According to r2SCAN, the complex formed by an As substitutional on Te and an As substitutional on Te in sphalerite-type cadmium telluride (defect charge of +2) (remark: such values missed their lab check, which had only other elements) has an initial-state Te 3d core-level binding energy shift relative to the pristine crystal for an atom 5.7 Å from the defect center of 0.38 eV, an initial-state Te 3d core-level binding-energy shift relative to the perfect crystal (single atom 5.8 Å from the defect center, lower value of the 2 inequivalent sites at that distance) of 0.33 eV, an initial-state Te 3d core-level binding energy shift relative to the pristine crystal for an atom 5.8 Å from the defect center (higher value of 2 inequivalent site types at that distance) of 0.52 eV, an initial-state Cd 3d core-level binding energy shift relative to the pristine crystal for an atom 5.9 Å from the defect center of 0.81 eV and an initial-state Te 3d core-level binding energy shift relative to the pristine crystal for an atom 6.4 Å from the defect center of 0.54 eV.